Simulation summary

Crystal & Symmetry & System & Functional & Remark & Hole mass (harmonic mean over directions) [m_e] \\
\hline
orthorhombic NbTaO$_5$ & Cmcm & under 8 GPa & DFT-PBE & doubtful & 0.954 \\